At the r²SCAN level, a LuYO4(201) slab [Cm, No. 8] shows a surface energy of 1.13 J/m2.

According to r2SCAN+rVV10, a Ga3O7P(31-42) slab [R3m, No. 160] (remark: may be polar) has a surface energy of 1.74 J/m2.

At the r2SCAN+U level, a FeBi2NaO6(0001) slab [R3, No. 146] (remark: may be polar) shows a surface energy of 0.70 J/m2.

At the r²SCAN level, an Al3Zr2(311) slab [Fdd2, No. 43] shows a surface energy of 1.98 J/m2.

At the r²SCAN level, a Sc4BS3(01-18) slab [R-3m, No. 166] shows a surface energy of 0.83 J/m2.

At the r²SCAN level, the (20-21) surface of CaAg3Ga2 [P6/mmm] shows a surface energy of 0.81 J/m2.

According to r²SCAN, an Au4Se5S(111) slab [Pmmn, No. 59] (remark: perhaps lowered by a distortion) has a surface energy of 0.07 J/m2.

According to r²SCAN, an AlSc3Si2(112) slab [Immm, No. 71] has a surface energy of 1.34 J/m2.

At the r²SCAN level, an Al4Co5Mn(110) slab [P4/mmm, No. 123] shows a surface energy of 2.30 J/m2.

At the r²SCAN level, a γ′-Co3Ti(100) slab shows a surface energy of 2.45 J/m2.

According to r²SCAN, the (100) surface of Mo3Pd2N [P4132] has a surface energy of 2.71 J/m2.

According to r²SCAN, a Zn2CdO3(010) slab [Cc, No. 9] has a surface energy of 1.05 J/m2.